Calculated properties

r2SCAN predicts that ScRu2Ga2 (space group P4/mbm) has a colour CIELAB (L*) of 80, a colour CIELAB (a*) of -4, a colour CIELAB (b*) of 13 and a colour CIELAB (C*) of 13.
r2SCAN predicts that NdNi2As2 (space group P4/nmm) has a band centre from the Fermi level (filled shells, As 4p) of -4.33 eV.
r2SCAN+rVV10 gives RbAgScCl6 (space group C2) a mean electron effective mass of 6.80 electron masses.
r2SCAN+rVV10 predicts that SbTeI (space group C2/m) has a gap slope with pressure of -69.6 meV/GPa, a calculated gap slope with log volume of 1.36 eV, a calculated least direct gap slope with log volume of 2.07 eV and a hydrostatic bulk modulus of 19.5 GPa.
r2SCAN gives NiCu6Au5 (space group Cmmm) a colour CIELAB (L*) of 84, a colour CIELAB (a*) of 1, a colour CIELAB (b*) of 9 and a colour CIELAB (C*) of 9.
r2SCAN predicts that fcc Pd has a site moments (Pd) of 0.44 μB.
r2SCAN gives V2W3Cr2 (space group R-3m) a volume of 14 Å³ per atom.
r2SCAN+U+rVV10 gives RbTl2CrCl6 (space group P21/c) a net magnetic moment of 0.3 μB per atom.
r2SCAN predicts that Sc2BiS (space group R-3m) has a bulk modulus of 80 GPa.
r2SCAN predicts that Ca3Rh2Ga4 (space group C2/m) has a states at the Fermi level of 0.48 per eV per atom.
r2SCAN predicts that Rb2SiTe3O12 (space group R-3m) has a mean electron effective mass of 0.34 electron masses.
r2SCAN+rVV10 gives C11H16N2O6Zn (space group P1) an elastic constant (C44) of 6.3 GPa, an elastic constant (C55) of 16.1 GPa, an elastic constant (C66) of 13.4 GPa, an elastic constant (C14) of 2.1 GPa, an elastic constant (C15) of 2.0 GPa and an elastic constant (C16) of 2.0 GPa.
r2SCAN+rVV10 gives RbPrSe4 (space group P4/nbm) a hole mass (in the ab plane) of 0.32 m_e and a hole mass (along c) of 46 m_e.
r2SCAN predicts that Sr3ZnSb2O9 (space group P-3m1) has a hole mass (in the ab plane) of 1.4 m_e and a hole mass (along c) of 4.8 m_e.
r2SCAN+rVV10 gives Rb2TiSeS2 (space group Cmcm) a band centre from the valence band top (filled shells, S 3p) of -2.11 eV.
r2SCAN predicts that YCu4P3 (space group P4/nmm) has a reflectance (450 nm) of 49 %, a reflectance (550 nm) of 49 %, a reflectance (633 nm) of 47 % and a reflectance (650 nm) of 47 %.